Calculated properties

Within G0W0@r2SCAN, BiMgCdAlTe2 (P63mc) is found to have a G0W0 Fermi surface complexity factor for holes of 3.5, a single-shot GW effective mass of holes in the lightest direction of 0.10 mₑ, a hole mass m_h at the G_0W_0 level (max. over directions) of 16.38 mₑ, an assured hole complexity factor (G0W0) of 3.5 and an assured hole density-of-states effective mass (G0W0) of 0.33 mₑ.
tetragonal hafnium(IV) oxide was studied in G0W0@r2SCAN, where its G0W0 Fermi surface complexity factor for holes equals 6.1, its single-shot GW effective mass of holes in the lightest direction equals 1.65 mₑ, its hole mass m_h at the G_0W_0 level (max. over directions) equals 1.93 mₑ, its assured hole complexity factor (G0W0) equals 2.8 and its assured hole density-of-states effective mass (G0W0) equals 2.82 mₑ.
Within G0W0@r2SCAN, zinc metasilicate ilmenite is found to have a G0W0 Fermi surface complexity factor for holes of 6.7, a single-shot GW effective mass of holes in the lightest direction of 1.30 mₑ, a hole mass m_h at the G_0W_0 level (max. over directions) of 2.74 mₑ, an assured hole complexity factor (G0W0) of 6.7 and an assured hole density-of-states effective mass (G0W0) of 7.13 mₑ.
GeSi3C4 (Pmn21) was studied in G0W0@r2SCAN, where its G0W0 Fermi surface complexity factor for holes equals 1.7, its single-shot GW effective mass of holes in the lightest direction equals 0.86 mₑ, its hole mass m_h at the G_0W_0 level (max. over directions) equals 1.42 mₑ, its assured hole complexity factor (G0W0) equals 1.7 and its assured hole density-of-states effective mass (G0W0) equals 1.45 mₑ.
Within G0W0@r2SCAN, ZnAlSbTe (R3m) is found to have a G0W0 Fermi surface complexity factor for holes of 1.1, a single-shot GW effective mass of holes in the lightest direction of 0.29 mₑ, a hole mass m_h at the G_0W_0 level (max. over directions) of 0.81 mₑ, an assured hole complexity factor (G0W0) of 1.1 and an assured hole density-of-states effective mass (G0W0) of 0.39 mₑ.
ZrO2 (zirconium(IV) oxide) (Pca21) was studied in G0W0@r2SCAN, where its G0W0 Fermi surface complexity factor for holes equals 1.2, its single-shot GW effective mass of holes in the lightest direction equals 1.12 mₑ, its hole mass m_h at the G_0W_0 level (max. over directions) equals 6.46 mₑ, its assured hole complexity factor (G0W0) equals 1.2 and its assured hole density-of-states effective mass (G0W0) equals 2.36 mₑ.
CdP2 (cadmium diphosphide) (I4122) was studied in G0W0@r2SCAN, where its G0W0 Fermi surface complexity factor for holes equals 2.2, its single-shot GW effective mass of holes in the lightest direction equals 0.37 mₑ, its hole mass m_h at the G_0W_0 level (max. over directions) equals 0.78 mₑ, its assured hole complexity factor (G0W0) equals 1.0 and its assured hole density-of-states effective mass (G0W0) equals 0.39 mₑ.
Within G0W0@r2SCAN, ScAlO3 (scandium orthoaluminate) (R-3) is found to have a G0W0 Fermi surface complexity factor for holes of 5.9, a single-shot GW effective mass of holes in the lightest direction of 2.33 mₑ, a hole mass m_h at the G_0W_0 level (max. over directions) of 3.54 mₑ, an assured hole complexity factor (G0W0) of 1.2 and an assured hole density-of-states effective mass (G0W0) of 3.12 mₑ.
SrIn2AsP (P-3m1) was studied in G0W0@r2SCAN, where its G0W0 Fermi surface complexity factor for holes equals 1.9, its single-shot GW effective mass of holes in the lightest direction equals 0.07 mₑ, its hole mass m_h at the G_0W_0 level (max. over directions) equals 0.55 mₑ, its assured hole complexity factor (G0W0) equals 1.9 and its assured hole density-of-states effective mass (G0W0) equals 0.26 mₑ.
GeSiO4 (I-4) was studied in G0W0@r2SCAN, where its G0W0 Fermi surface complexity factor for holes equals 2.1, its single-shot GW effective mass of holes in the lightest direction equals 9.68 mₑ, its hole mass m_h at the G_0W_0 level (max. over directions) equals 10.04 mₑ, its assured hole complexity factor (G0W0) equals 2.1 and its assured hole density-of-states effective mass (G0W0) equals 9.74 mₑ.
Within G0W0@r2SCAN, Cd2GeSiAs4 (I-4) is found to have a G0W0 Fermi surface complexity factor for holes of 1.0, a single-shot GW effective mass of holes in the lightest direction of 0.17 mₑ, a hole mass m_h at the G_0W_0 level (max. over directions) of 0.42 mₑ, an assured hole complexity factor (G0W0) of 1.0 and an assured hole density-of-states effective mass (G0W0) of 0.28 mₑ.
AlGeO3 (P21/c) was studied in G0W0@r2SCAN, where its G0W0 Fermi surface complexity factor for holes equals 2.8, its single-shot GW effective mass of holes in the lightest direction equals 2.14 mₑ, its hole mass m_h at the G_0W_0 level (max. over directions) equals 5.62 mₑ, its assured hole complexity factor (G0W0) equals 2.7 and its assured hole density-of-states effective mass (G0W0) equals 5.44 mₑ.